Calculated properties

Crystal; Space group; System; Method; Remark; Calculated band-gap energy [eV]
Sc3B2N5; I-4m2; -; B3PW91; -; 2.2
C2H12N12O4; C2/c; 3 GPa; rVV10; -; 1.9
TaNb6; I4/mmm; -; DFT-HSE06; -; 0.0
K4Ag3AuZr2S8; C2; -; DFT-HSE06; -; 2.6
Pt5Si; P-62m; -; DFT-HSE06; -; 0.0
thoreaulite (SnTa2O6); -; -; DFT-PBEsol; -; 2.0
ordered TiNi2In0.5Ga0.5; P4/mmm; -; DFT-HSE06; doubtful: it relaxed to a cell whose proportions differ from the given one's by over 8%; 0.0
Si2C3; R3m; at 6 GPa; GFN1-xTB (tight binding); doubtful: it relaxed to a cell whose proportions differ from the given one's by over 8%; 0.0